First-principles data

r²SCAN predicts that CaCe2ThN4 [Cmmm] has a density ρ of 7.53 g/cc, a decomposition energy (negative if stable) of 37 meV atom⁻¹, a cohesive energy of the solid of 6.02 eV/atom and a DOS at the Fermi level of 0.64 per eV per atom.
Boltzmann equation in PBEsol predicts that BiZrRuO6 [P312] (temperature: 300) has a phonon ⟨Γ/ω⟩ at room temperature (PBEsol, BTE) of 2.35 % and a ratio of off-diagonal to total phonon thermal conductivity at room temperature in a PBEsol BTE calculation of 9.39 %.